Simulation summary

Formula; System; Theory; Remark; Binding energy Eb of the iridium 4f7/2 level with respect to the Fermi energy after calibration to one experimental line [eV]; EB(Ir 4f7/2) − EB(substrate Ir 4f7/2) [eV]
pristine iridium (111) substrate; "surface Ir atom (bonded to 9 Ir, and to Cl of the adsorbate; level with the adsorbate-free surface's top heavy atom; one of 3 alike) beside reacted SiHCl3 (split into Cl2Si (on Ir), H (on Ir) and Cl (on Ir)), surface coverage 0.98 nm⁻²"; RPBE ΔSCF on r²SCAN+rVV10 geometries; "its lab check passed, but had no case like this; other products may be lower"; 60.46; -0.34